Simulation summary

compound; space group; functional; net moment [μB/atom]
Al1 Cu1 Li1; #156; r2SCAN meta-GGA; 0.00
La2ZnO4; P42/ncm; HSE06 hybrid DFT; 0.00